DD-r2SCAN gives a vacancy of P in zinc-blende InP [F-43m] (net spin 1 μB at charge 0 and 0 μB at charge -1) (remark: one charge is never the lowest (negative U)) a configuration-coordinate difference ΔQ between the q = 0 and q = -1 equilibrium geometries of 5.80 amu^½ Å and a largest single-atom relaxation between charge states 0 and -1 of 0.24 Å. DD-r2SCAN predicts that the Au–In complex (Au_Si–In_Si) in diamond cubic silicon [Fd3̄m, cubic] (total magnetization (μB): 1 for q = -1, 0 for q = -2) has a configuration-coordinate difference ΔQ between the q = -1 and q = -2 equilibrium geometries of 2.32 amu^½ Å and a largest single-atom relaxation between charge states -1 and -2 of 0.12 Å.